Simulation summary

[HSE06+D3(BJ)] monoclinic TaPdF6 (C2/m), 2D sheet, 1 layer: calculated band gap = 0.00 eV
[HSE06] rhombohedral Mg2BaLi2Si2 (R-3m): calculated band gap = 0.00 eV
[HISS+SOC] YHfP2 (R-3m): calculated band gap = 0.00 eV
[HSE06] NiCu (I41/amd): calculated band gap = 0.00 eV
[CAM-B3LYP] triclinic TlHg2CsTe3Se (P1): calculated band gap = 4.29 eV
[HSE06] monoclinic Hf3Ba2O8(110) surface (C2/m), 11.4 Å film: calculated band gap = 4.81 eV
[HSE06] monoclinic Mo8NbTa2(001) surface (C2/m), 6.8 Å film: calculated band gap = 0.00 eV
[LDA] CuNiSbS3 (P212121), (010) surface, 7.4 Å film (remark: doubtful: the gap is so narrow that the bands may be crossed or inverted): calculated band gap = 0.05 eV
[HSE12] monoclinic yttrium zirconate(010) surface (C2/m), 14.1 Å film: calculated band gap = 5.55 eV
[HSE06] trigonal GaIrBaO6(11-20) surface (P312), 10.4 Å film: calculated band gap = 0.93 eV
[HISS] orthorhombic SnAg2RaSe4(100) surface (I222), 10.5 Å film (remark: doubtful: the cells may differ in a second way, such as a distortion that only some of them made, so their differences needn't come from the stated change): calculated band gap = 1.92 eV
[HSE06] monoclinic V5Ti (C2/m): calculated band gap = 0.00 eV
[PBE0@PBE] zinc-blende cadmium selenide(110) surface, 6.5 Å film: calculated band gap = 2.98 eV [expt.: bulk CdSe (zincblende, F-43m): band gap 1.7 eV (300 K)]
[MS-B86bl] TiCrC (R3m), (11-20) surface, 10.3 Å film: calculated band gap = 0.00 eV
[HSE06] Pt3AuSb8 (R-3), (0001) surface, 3.8 Å film: calculated band gap = 0.00 eV
[PBEsol] Rb3AuSn4 (Pmmn), (100) surface, 7.1 Å film: calculated band gap = 0.91 eV